Simulation summary

| Crystal | Space group | System | Theory | Remark | Formation energy E_f [eV] |
|---|---|---|---|---|---|
| NbWV2S8 | Pmm2 | neutral sulfur vacancy (Vac(S)) (next to 1 V and 2 W), relative to the pure elements, supercell of 24 atoms | PET-OMat-S (machine-learned potential) | doubtful: it includes the strain energy of another functional's geometry | 2.99 |
| Hf2Zr2NbS10 | P3m1 | neutral sulfur vacancy (V(S)) (site 8 of 10), relative to the pure elements, supercell of 45 atoms | MACE-MPA-0 (machine-learned potential) | doubtful: it includes the strain energy of another functional's geometry | 2.48 |
| Mg3CdZn3O7 | Cm | neutral zinc vacancy (V(Zn)) (site 3 of 3), relative to the pure elements, supercell of 28 atoms | r2SCAN | - | 6.36 |
| ordered Sb2S0.5Te2.5 | - | neutral antimony vacancy (V(Sb)) (next to 2 S and 4 Te) in a sheet, relative to the pure elements, supercell of 40 atoms | LDA | doubtful: it includes the strain energy of another functional's geometry | 1.61 |